Simulation summary

AlMg₂ (C2/c, monoclinic) | r²SCAN | calculated bandgap energy 0.0 eV
Sn₂Ni₃Cu₃ (Pm, monoclinic) | PBEsol | calculated bandgap energy 0.0 eV